{"compound": "a single Ta adatom on Mo(110) under 3% of biaxial tension", "method": "RPBE", "remark": "not checked against measurements", "minimum activation energy for surface diffusion by hopping [eV]": 0.544}